Q: What does PBE give for SbVAs2Br2 (space group P-6m2, hexagonal)?
A: The near-Fermi-level density of states (DOS, window half-width ≈ 0.2 eV) is 0.425 states/eV per atom, the spin polarization P close to the Fermi level is 25.05 % and the highest spin magnetic moment among all atomic sites is 0.747 μ_B.

Q: What does LDA give for GaSb (space group I-4m2, tetragonal) (uniaxial strain ε = -2.25% along [110])?
A: The near-Fermi-level density of states (DOS, window half-width ≈ 0.2 eV) is 0.382 states/eV per atom, the average electron speed at the Fermi level is 12.18 10⁵ m/s and the uniaxial stress (tension positive) is -2.686 GPa.

Task: estimate the GFN1-xTB (tight binding) result for NbMo2S3Se3 (space group P3m1, trigonal) ((0001)-plane biaxial strain: +0.75%) (remark: doubtful: it relaxed to a cell whose proportions differ from the given one's by over 8%).
Answer: near-Fermi-level density of states (DOS, window half-width ≈ 0.2 eV) 0.571 states/eV per atom, strain energy per atom 1.068 meV per atom and direction-averaged in-plane stress σip (positive for tension) 1.161 GPa

Task: estimate the PBE result for LaTiFe4Si4 (space group C2/m, monoclinic).
Answer: near-Fermi-level density of states (DOS, window half-width ≈ 0.2 eV) 0.935 states/eV per atom, spin polarization P close to the Fermi level -15.31 % and highest spin magnetic moment among all atomic sites 0.160 μ_B

Q: What does rev-vdW-DF2 give for SnReSe4 (space group P3m1, trigonal) (at a pressure of 1 GPa)?
A: The near-Fermi-level density of states (DOS, window half-width ≈ 0.2 eV) is 0.497 states/eV per atom, the spin polarization P close to the Fermi level is 54.33 % and the highest spin magnetic moment among all atomic sites is 0.835 μ_B.

Task: estimate the LDA (VWN) result for ZnSnS2 (space group P4mm, tetragonal) (remark: doubtful).
Answer: near-Fermi-level density of states (DOS, window half-width ≈ 0.2 eV) 0.189 states/eV per atom

Task: estimate the PBEsol result for Si3CGe2 (space group Imm2, orthorhombic) ((001)-plane biaxial strain: +1.5%).
Answer: near-Fermi-level density of states (DOS, window half-width ≈ 0.2 eV) 0.077 states/eV per atom, strain energy per atom 3.935 meV per atom and direction-averaged in-plane stress σip (positive for tension) 2.591 GPa

Task: estimate the LDA result for rock-salt TaC (space group Fm-3m, cubic).
Answer: near-Fermi-level density of states (DOS, window half-width ≈ 0.2 eV) 0.305 states/eV per atom and average electron speed at the Fermi level 9.841 10⁵ m/s

Q: What does PBE give for NbNi (space group P-6m2)?
A: The near-Fermi-level density of states (DOS, window half-width ≈ 0.2 eV) is 0.835 states/eV per atom and the average electron speed at the Fermi level is 4.029 10⁵ m/s.

Q: What does PBE give for CoIr (space group R-3m, rhombohedral) (remark: not the ground state)?
A: The near-Fermi-level density of states (DOS, window half-width ≈ 0.2 eV) is 1.348 states/eV per atom, the average electron speed at the Fermi level is 4.102 10⁵ m/s, the spin polarization P close to the Fermi level is -7.34 % and the highest spin magnetic moment among all atomic sites is 1.354 μ_B.

Q: What does PBE give for WPb2 (space group P6222)?
A: The near-Fermi-level density of states (DOS, window half-width ≈ 0.2 eV) is 0.700 states/eV per atom.

Q: What does PBEsol give for TaMoN2 (space group P-6m2, hexagonal)?
A: The near-Fermi-level density of states (DOS, window half-width ≈ 0.2 eV) is 0.443 states/eV per atom, the average electron speed at the Fermi level is 4.904 10⁵ m/s, the isotropic shear modulus μ (Hill approximation) is 199.1 GPa, the E_VRH is 505.4 GPa, the elastic stiffness coefficient c11 is 637.3 GPa and the elastic stiffness coefficient c12 is 191.0 GPa.

Task: estimate the TPSS result for L12 Cu3Ag (space group Pm-3m) (+1% biaxial strain in the (001) plane).
Answer: near-Fermi-level density of states (DOS, window half-width ≈ 0.2 eV) 0.277 states/eV per atom, strain energy per atom 0.401 meV per atom and direction-averaged in-plane stress σip (positive for tension) 1.116 GPa

Q: What does MS2 give for A15 V3Pb?
A: The near-Fermi-level density of states (DOS, window half-width ≈ 0.2 eV) is 1.232 states/eV per atom.

Q: What does vdW-DF-C09 give for CdCuO2 (space group P4/mmm)?
A: The near-Fermi-level density of states (DOS, window half-width ≈ 0.2 eV) is 0.203 states/eV per atom and the average electron speed at the Fermi level is 5.872 10⁵ m/s.

Q: What does r2SCAN give for TiTaC2 (space group R-3m, rhombohedral)?
A: The near-Fermi-level density of states (DOS, window half-width ≈ 0.2 eV) is 0.281 states/eV per atom and the average electron speed at the Fermi level is 7.141 10⁵ m/s.

Q: What does r2SCAN give for IrIn (space group Pm-3m, cubic) ((001)-plane biaxial strain: +3%)?
A: The near-Fermi-level density of states (DOS, window half-width ≈ 0.2 eV) is 0.560 states/eV per atom and the average electron speed at the Fermi level is 3.895 10⁵ m/s.

Q: What does PBEsol give for TaSi (space group Cmmm, orthorhombic)?
A: The near-Fermi-level density of states (DOS, window half-width ≈ 0.2 eV) is 0.407 states/eV per atom and the average electron speed at the Fermi level is 8.324 10⁵ m/s.

Q: What does PW91 give for face-centered cubic Ir?
A: The near-Fermi-level density of states (DOS, window half-width ≈ 0.2 eV) is 0.948 states/eV per atom, the average electron speed at the Fermi level is 7.722 10⁵ m/s, the isotropic shear modulus μ (Hill approximation) is 218.8 GPa, the E_VRH is 542.2 GPa, the elastic stiffness coefficient c11 is 580.1 GPa and the elastic stiffness coefficient c12 is 229.7 GPa.
Experimentally, Ir (Fm-3m) has a shear modulus of 210 GPa (fcc), a Young's modulus of 517 GPa (fcc, 293 K, static), a C11 of 600 GPa (single crystal, 294 K) and a C12 of 242 GPa (single crystal, 300 K).

Q: What does WC give for LaRu2BiO6 (space group R32, rhombohedral)?
A: The near-Fermi-level density of states (DOS, window half-width ≈ 0.2 eV) is 0.616 states/eV per atom, the spin polarization P close to the Fermi level is -44.84 % and the highest spin magnetic moment among all atomic sites is 0.512 μ_B.

Task: estimate the optB86b-vdW result for TiV2Si2C5 (space group R3m, rhombohedral).
Answer: near-Fermi-level density of states (DOS, window half-width ≈ 0.2 eV) 0.484 states/eV per atom

Task: estimate the LDA result for NiGe (space group Pm-3m, cubic).
Answer: near-Fermi-level density of states (DOS, window half-width ≈ 0.2 eV) 0.457 states/eV per atom and average electron speed at the Fermi level 6.904 10⁵ m/s

Q: What does PBEsol give for FeCS3 (space group R-3c, rhombohedral)?
A: The near-Fermi-level density of states (DOS, window half-width ≈ 0.2 eV) is 0.473 states/eV per atom.

Q: What does PBE give for a two-dimensional structure of CrNbTe4 (ε_biax = +4% in plane)?
A: The near-Fermi-level density of states (DOS, window half-width ≈ 0.2 eV) is 0.447 states/eV per atom, the spin polarization P close to the Fermi level is -3.83 %, the highest spin magnetic moment among all atomic sites is 2.811 μ_B and the mean in-plane stress (σxx + σyy)/2 (negative in compression) is 1.877 N/m.